DFT (r2SCAN) gives Sr2InTaO6 (P21/c) a density ρ of 7.01 g/cm^3, a decomposition energy ΔE_d (compound minus competing phases) of -42 meV atom⁻¹ and a cohesive energy of 6.08 eV/atom.

DFT (r2SCAN) gives orthorhombic Mg2NiBeSi2 (Pmn21) a density ρ of 3.35 g/cm^3, a cohesive energy of 3.73 eV/atom and an electronic DOS g(E_F) of 0.348 per eV per atom.

DFT (r2SCAN) gives tetragonal HfZrO4 (P-4m2) a density ρ of 8.25 g/cm^3, a decomposition energy ΔE_d (compound minus competing phases) of 38 meV atom⁻¹ and a cohesive energy of 7.64 eV/atom.

DFT (r2SCAN) gives hexagonal Ir6BeSn5B (P-6) a ΔH_f of 0.0 eV/atom.

DFT (r2SCAN) gives the (001) face of monoclinic La2OsSiAs (C2/m) a surface energy per unit area of 0.6 J m⁻².

the study of a defect (r2SCAN, against HSE06's band edges) predicts that an interstitial hydrogen atom (H_i) in cubic Li3AgTe2 (Ia-3) has an E_f(H_i⁺, E_F = E_VBM) of 1.06 eV and a ΔE_f of the defect at midgap under optimal growth conditions for its formation of 1.92 eV.

DFT (r2SCAN) predicts that SiO2: α-quartz with 1 Al and 1 H added, and 2 O and 1 Si removed, in charge state +2, structure 74e4de has an E − E_start of -2.14 eV.

DFT (PBEsol) predicts that As/CN/P-terminated Ge(111) (1:1:1 ratio) (remark: counted from the hydrogen-terminated face) has an induced surface stress of 2.38 N/m.

hybrid DFT (HSE06) predicts that orthorhombic BaLuInO4 (Pnma) has a calculated band gap of 4.5 eV.

VASP (PBE) and PyCCE gives NV⁻ in 3C-SiC with cap Ge, 3.55% ¹³C and 4.7% ²⁹Si a number of nuclear memory qubits per defect of 0.807, a T_2,Ramsey of 1.39 µs and a T_2 (Hahn echo) of 1.01 ms.

Our DFT code (PBEsol) predicts that HfO2: polar orthorhombic HfO2 with 1 La and 1 Zr added, and 2 Hf and 1 O removed, in charge state −2, structure 992fb1 has an E − E_start of -0.38 eV.

r2SCAN+rVV10 gives orthorhombic CuFe2S6 (P21212) an average volume per atom of 14 A^3/atom.

r2SCAN+rVV10 gives rhombohedral KYS2 (R-3m) a ΔH_f of -2.2 eV/atom.

r2SCAN+rVV10 predicts that monoclinic YCCl (C2/m) has a density ρ of 3.84 g/cm^3, a decomposition energy ΔE_d (compound minus competing phases) of 17 meV atom⁻¹, a cohesive energy of 6.00 eV/atom and an electronic DOS g(E_F) of 0.24 per eV per atom.

r2SCAN+rVV10 predicts that the (100) surface of LaIn3 (Pm-3m) has a surface energy per unit area of 1.0 J m⁻².

VASP (PBEsol with hybrid band edges) gives Be-doped GaP (10^15.6 cm⁻³) grown at 750 °C with an anion share of 0 a log10 of the hole concentration in cm⁻³ of 15.60, an E_A − E_V of 0.0392 eV and a chemical potential excess over saturation of -1.17 eV.